DFT results

r2SCAN+U predicts that Fe₃O₄ in Cc has a maximum altermagnetic splitting ΔE_max of 0.17 eV, an average AM spin splitting of 0.043 eV and an E(lowest non-altermagnetic order) − E(lowest altermagnetic order) of 14.7 meV per magnetic atom.

r2SCAN+U predicts that Li₂Ni₂O₁₂S₃ in C2/c has a maximum altermagnetic splitting ΔE_max of 0.13 eV, an average AM spin splitting of 0.016 eV and an E(lowest non-altermagnetic order) − E(lowest altermagnetic order) of 0.1 meV per magnetic atom.

r2SCAN+U predicts that MnO₅ScV in C2/c has a maximum altermagnetic splitting ΔE_max of 0.38 eV, an average AM spin splitting of 0.110 eV and an E(lowest non-altermagnetic order) − E(lowest altermagnetic order) of 0.3 meV per magnetic atom.

DFT (r2SCAN) gives AsCs₃F₉InMn₃ in I4̄2m a maximum altermagnetic splitting ΔE_max of 0.49 eV, an average AM spin splitting of 0.146 eV and an E(lowest non-altermagnetic order) − E(lowest altermagnetic order) of 0.7 meV per magnetic atom.

DFT (r2SCAN) predicts that CaMnN₃Nb in Cc has a maximum altermagnetic splitting ΔE_max of 0.26 eV, an average AM spin splitting of 0.071 eV and an E(lowest non-altermagnetic order) − E(lowest altermagnetic order) of 0.0 meV per magnetic atom.

r2SCAN+U gives NiMnF4 in I41md a maximum altermagnetic splitting ΔE_max of 0.16 eV, an average AM spin splitting of 0.052 eV and an E(lowest non-altermagnetic order) − E(lowest altermagnetic order) of 7.6 meV per magnetic atom.

DFT (r2SCAN) gives RuSiO4 in I41md a maximum altermagnetic splitting ΔE_max of 0.53 eV, an average AM spin splitting of 0.112 eV and an E(lowest non-altermagnetic order) − E(lowest altermagnetic order) of 28.1 meV per magnetic atom.

DFT (r2SCAN) predicts that kaliochalcite (Cu₂H₃KO₁₀S₂) has a maximum altermagnetic splitting ΔE_max of 0.18 eV, an average AM spin splitting of 0.031 eV and an E(lowest non-altermagnetic order) − E(lowest altermagnetic order) of 0.2 meV per magnetic atom.